formula	symmetry	system	functional	remark	result
TlZnCl₃	Cc	neutral chlorine vacancy (V_Cl) (site 2 of 3), 30-atom cell	PBEsol	-	net spin magnetic moment per cell 1 μB; max. atomic spin moment ms 0.155 μB
Co₁₄AgRh	Cm	-	MACE-MPA-0 (machine-learned potential)	-	Voigt–Reuss–Hill shear modulus 81.53 GPa; isotropic Young's modulus in the Voigt–Reuss–Hill (VRH) scheme 213.4 GPa; maximum phonon frequency at Γ (simulation cell) 310.2 1/cm; energy of mixing ΔE_mix (reference states: Co₇Rh and Co₇Ag, both in space group Imm2) 11.23 meV/atom; Poisson's ratio (Hill) 0.309; longitudinal wave speed cL in a polycrystal 5.647 km s⁻¹
YNbSn (100) surface	P4/nmm	8.3 Å film	MACE-MPA-0 (machine-learned potential)	-	surface formation energy 1.31 J/m2
LaCu₂InO₄ (112̄0) surface	P3̄m1	3.6 Å film	HSE12s+SOC	-	conduction band minimum below the vacuum level 2.61 eV
In5Ga3Te8	I4/mmm	neutral Ga-on-Te antisite (next to 1 Ga and 5 In), 32-atom cell	r2SCAN+D3(BJ)	-	density of electronic states g(E) within roughly 0.4 eV on either side of the Fermi level 0.361 states/eV per atom
Ir₄CoAl₅ (110) surface	P4/mmm	8.4 Å film	LDA	doubtful: it includes the strain energy of another functional's geometry	surface formation energy 2.56 J/m2
Sc3Pd2Zn3	P-62m	-	PBEsol	-	density of electronic states g(E) within roughly 0.2 eV on either side of the Fermi level 0.638 states/eV per atom; Voigt–Reuss–Hill shear modulus 34.16 GPa; isotropic Young's modulus in the Voigt–Reuss–Hill (VRH) scheme 91.53 GPa; c11 141.0 GPa; c12 77.03 GPa; c13 74.85 GPa
Ru₄Sb₃AsS₄	P1	-	r2SCAN	-	energy of mixing ΔE_mix (reference states: RuAsS and RuSbS, both in space group P21) 7.937 meV/atom
scandium monogermanide	Pnma	-	PBEsol	-	density of electronic states g(E) within roughly 0.4 eV on either side of the Fermi level 0.495 states/eV per atom
GdNbO4	C2/c	H substituting for O (4-fold site), 12.5% H	PBEsol	-	unit-cell edge length a 6.978 angstrom; unit-cell parameter b 11.01 angstrom; unit-cell parameter c 5.072 angstrom; average distance from the dopant site to its nearest neighbor 1.921 angstrom; ΔV/V (per-atom volumes) -0.087 %
YSc₂N (112̄0) surface	R3̄m	9.7 Å film	r2SCAN+D3(BJ)+SOC	doubtful: it includes the strain energy of another functional's geometry	surface formation energy 1.48 J/m2
YSc₇	Fm3̄m	neutral oxygen interstitial defect (Oᵢ), 32-atom cell	PBEsol	-	density of electronic states g(E) within roughly 0.4 eV on either side of the Fermi level 1.667 states/eV per atom